Simulation summary

## BiPd6Te2 (I4mm)
TM results
computed band gap: 0.0 eV

## Mo6RhPd (Pm-3)
OFR2 results
density of states within about 0.2 eV of the Fermi level: 1.183 states/eV per atom